Computed values

* bare Rh(111), Br atom (bonded to Ti, and to Rh of the surface) of intact adsorbed TiBr4, coverage 1.01 per nm²: RPBE ΔSCF on r²SCAN+rVV10 geometries (remark: not checked against measurements; partly dissociated, with a bond stretched by over 18%) core-level Br 3d5/2 binding-energy shift (relative to Br bonded to Ti in gaseous TiBr4, after adding the adsorbate-free surface's work function) -2.12 eV
* gaseous bromine (Br2), Br atom (bonded to Br; one of 2 alike), isolated molecule: all-electron r²SCAN ΔSCF on r²SCAN+rVV10 geometries core-level Br 3d5/2 binding-energy shift (relative to Br bonded to H in gaseous HBr) 0.10 eV
* pristine C54 TiSi2(001), Br atom (in Br2Si; bonded to Si, and to Ti of the surface; one of 2 alike) of reacted SiBr4 (split into Br2Si (on Si and Ti) and 2 × Br (on Ti)), coverage 0.64 per nm²: r²SCAN ΔSCF on r²SCAN+rVV10 geometries (remark: not checked against measurements; the thin slab distorts; the surface is metastable, as it has a lower form; other products may be lower) core-level Br 3d5/2 binding-energy shift (relative to Br bonded to Si in gaseous SiBr4, after adding the adsorbate-free surface's work function) -3.26 eV, initial-state part of the Br 3d5/2 shift (relative to Br bonded to Si in gaseous SiBr4, after adding the adsorbate-free surface's work function) -0.56 eV, final-state (screening) part of the Br 3d5/2 shift (relative to Br bonded to Si in gaseous SiBr4, after adding the adsorbate-free surface's work function) -2.70 eV
* clean monoclinic ZrO2(-111) slab, Br atom (bonded to O and Zr of the surface) of reacted Br2 (split into Br (on Zr) and Br (on O and Zr)), coverage 0.75 per nm²: HSE06 ΔSCF on r²SCAN+rVV10 geometries (remark: not checked against measurements; other products may be lower; less sure, as electrons probably drifted into a level that the hole pulls down) core-level Br 3d5/2 binding-energy shift (relative to Br bonded to Br in gaseous Br2) -1.44 eV
* bare (110) face of In0.5Ga0.5As, Br atom (bonded to In of the surface) of reacted HBr (split into Br (on In) and H (on As)), coverage 0.69 per nm²: HSE06 ΔSCF on r²SCAN+rVV10 geometries (remark: not checked against measurements; the alloy is an ordered stand-in; other products may be lower) core-level Br 3d5/2 binding-energy shift (relative to Br bonded to H in gaseous HBr) -4.53 eV
* bare (100) face of TiN, Br atom (in Br3Si; bonded to Si, and to Ti of the surface; one of 2 alike) of reacted SiBr4 (split into Br3Si (on Ti) and Br (on Ti)), coverage 0.86 per nm²: RPBE ΔSCF on r²SCAN+rVV10 geometries (remark: not checked against measurements; other products may be lower) core-level Br 3d5/2 binding-energy shift (relative to Br bonded to Si in gaseous SiBr4, after adding the adsorbate-free surface's work function) -3.95 eV